Calculated properties

- tetragonal RaTc2P2 (No. 139): r2SCAN Drude plasma energy ħΩ_p 3.92 eV, root-mean-square Fermi velocity 4.58 ×10⁵ m/s, product of resistivity and mean free path 15.2 ×10⁻¹⁶ Ω m², lowest Drude plasma frequency 1.95 eV, largest principal plasma frequency 4.59 eV, product of resistivity and electron mean free path along the most favourable axis 11.1 ×10⁻¹⁶ Ω m²
- monoclinic SrIrCl6 (No. 15): r2SCAN+rVV10 Drude plasma energy ħΩ_p 0.79 eV, root-mean-square Fermi velocity 1.10 ×10⁵ m/s, product of resistivity and mean free path 96.8 ×10⁻¹⁶ Ω m², lowest Drude plasma frequency 0.57 eV, largest principal plasma frequency 0.98 eV, product of resistivity and electron mean free path along the most favourable axis 66.4 ×10⁻¹⁶ Ω m²